Computed values

When cubic Laves phase ScNi₂ is calculated with r²SCAN, the lowest optical phonon at the zone centre (negative if imaginary) is 121.7 cm⁻¹. We ran PBEsol on RuCu₂Al₄ (Cmmm) and found that its lowest optical phonon at the zone centre (negative if imaginary) is 106.7 cm⁻¹. We ran PBEsol on Ti₃NbRu₃Co (P4mm) and found that its lowest optical phonon at the zone centre (negative if imaginary) is 78.95 cm⁻¹. When TaWNiAl₅ (Pmm2) is calculated with PBEsol, the lowest optical phonon at the zone centre (negative if imaginary) is 109.1 cm⁻¹.